Computed values

- Janus SnSSe: PBE+D3(BJ) cell volume per atom 24.0 Å^3/atom
- ordered Mg₀.₅Zn₀.₅O (R-3m), +2% biaxial strain in the (0001) plane: PBEsol cell volume per atom 9.8 Å^3/atom